First-principles data

* W3MoSi8 (space group P4/mmm): DFT-r2SCAN volume 13 Å³/atom
* GdMoO4Cl (space group C2/m): DFT-r2SCAN volume 18 Å³/atom
* K2Li3CuS3 (space group Imm2): DFT-r2SCAN volume 19 Å³/atom
* BaCoMnOS2 (space group P2_1/m): DFT-r2SCAN volume 21 Å³/atom